crystal  symmetry  method  remark  E_mix (ref. TiWSn4 and TiWAl4, both Fdd2) [meV per atom]
TiWAl3Sn  Fdd2  PBEsol+SOC  doubtful: it includes the strain energy of another functional's geometry  41.64
TiWAlSn3  Cc  revTPSS  doubtful: it includes the strain energy of another functional's geometry  15.85